First-principles data

Q: What does ωB97X-D3(BJ) give for gaseous CF3CH2⁺ (singlet, rearranged, cation of: 2,2,2-trifluoroethyl radical)?
A: The R_C–C is 1.487 Å, the minimum interatomic separation between C and H is 1.104 Å and the minimum interatomic separation between C and F is 1.241 Å.

Task: estimate the ωB97X-D3(BJ) result for gaseous C2H5⁻ (singlet, anion of: ethyl radical) (remark: more diffuse functions might bind the anion more; the ion is at best metastable).
Answer: R_C–C 1.533 Å, smallest carbon-hydrogen bond distance 1.101 Å and max. C-H bond distance 1.119 Å

Task: estimate the ωB97X-D3(BJ) result for gaseous C2F (name: fluoroethynyl radical).
Answer: R_C–C 1.281 Å, r(C–F) 1.265 Å and C-C-F angle 172 degrees